DFT-HSE06 run on missing O atom near the interface of an Al₂O₃ film on In₀.₅Ga₀.₅As(110), 2.5 Å into the amorphous Al2O3 from interface 2, the lower (110) face of In0.5Ga0.5As against Al2O3, at a site bonded to 3 Al (remark: one site in one model; this method missed its lab check) finished: isotropic Al-27 hyperfine coupling of the atom with the most spin (charge state +1) = 1032.7 MHz